Calculated properties

| compound | space group | system | functional | remark | result |
|---|---|---|---|---|---|
| Ba2LaInSe5 | Cmc21 | - | r2SCAN+rVV10 | the crystal is unstable | reaction energy ΔE_rxn for decomposition releasing Se(s) 1.28 eV per Se atom |
| BaZrSe3 | Pnma, No. 62 | - | r2SCAN+rVV10 | the crystal is unstable | reaction energy ΔE_rxn for decomposition releasing Se(s) 1.60 eV per Se atom |
| CdIn2Se4 | I-42m, No. 121 | - | r2SCAN+rVV10 | - | reaction energy ΔE_rxn for decomposition releasing Se(s) 0.91 eV per Se atom; mass fraction released as Se in the first step 12.0 % |
| CaAl2SbSe4 | P-3m1, No. 164 | - | r2SCAN+rVV10 | the crystal is unstable | reaction energy ΔE_rxn for decomposition releasing Se(s) 0.87 eV per Se atom |
| AcAsSe | P21/m, No. 11 | - | r2SCAN+rVV10 | - | reaction energy ΔE_rxn for decomposition releasing Se(s) 1.86 eV per Se atom; mass fraction released as Se in the first step 20.7 % |
| RbCuSc2Se4 | Cmcm, No. 63 | - | r2SCAN+rVV10 | the crystal is unstable | reaction energy ΔE_rxn for decomposition releasing Se(s) 0.11 eV per Se atom |
| MoSbSe2 | P3m1, No. 156 | - | r2SCAN+rVV10 | the crystal is unstable | reaction energy ΔE_rxn for decomposition releasing Se(s) 0.59 eV per Se atom |
| BaCa3Se4 | P-6m2 | - | DFT-r2SCAN | the crystal is unstable | reaction energy ΔE_rxn for decomposition releasing Se(s) 4.45 eV per Se atom |
| InAlSe3 | R3m, No. 160 | - | r2SCAN+rVV10 | the crystal is unstable | reaction energy ΔE_rxn for decomposition releasing Se(s) 0.58 eV per Se atom |
| BiAl4Se5 | P1, No. 1 | - | r2SCAN+rVV10 | the crystal is unstable | reaction energy ΔE_rxn for decomposition releasing Se(s) 1.58 eV per Se atom |
| KY2CuSe4 | Cmcm | - | r2SCAN+rVV10 | - | reaction energy ΔE_rxn for decomposition releasing Se(s) 0.85 eV per Se atom; mass fraction released as Se in the first step 6.6 % |
| BaYCuSe3 | Cmcm, No. 63 | species: Se, start: crystal | DFT-PBE | - | reaction energy ΔE_rxn for decomposition releasing Se(s) 1.03 eV per Se atom; mass fraction released as Se in the first step 7.5 % |
| chalcopyrite CuAlSe2 | - | - | DFT-r2SCAN | - | reaction energy ΔE_rxn for decomposition releasing Se(s) 0.99 eV per Se atom; mass fraction released as Se in the first step 12.7 % |
| CuTaSe2 | P63mc | - | DFT-r2SCAN | the crystal is unstable | reaction energy ΔE_rxn for decomposition releasing Se(s) -0.23 eV per Se atom |
| tetragonal TlInSe2 | I4/mcm | - | r2SCAN+rVV10 | - | reaction energy ΔE_rxn for decomposition releasing Se(s) 1.33 eV per Se atom; mass fraction released as Se in the first step 33.1 % |
| NaNbSe2 | P63/mmc, No. 194 | - | DFT-r2SCAN | the crystal is unstable | reaction energy ΔE_rxn for decomposition releasing Se(s) 1.89 eV per Se atom |
| K3Sr2Y3Se8 | Pm, No. 6 | - | r2SCAN+rVV10 | the crystal is unstable | reaction energy ΔE_rxn for decomposition releasing Se(s) 4.02 eV per Se atom |
| AgPSe3 | C2/m, No. 12 | - | r2SCAN+rVV10 | the crystal is unstable | reaction energy ΔE_rxn for decomposition releasing Se(s) -0.09 eV per Se atom |
| ScInSe2 | R-3m, No. 166 | - | r2SCAN+rVV10 | the crystal is unstable | reaction energy ΔE_rxn for decomposition releasing Se(s) 1.02 eV per Se atom |
| CsBiSe2 | C2/c, No. 15 | - | r2SCAN+rVV10 | the crystal is unstable | reaction energy ΔE_rxn for decomposition releasing Se(s) 0.69 eV per Se atom |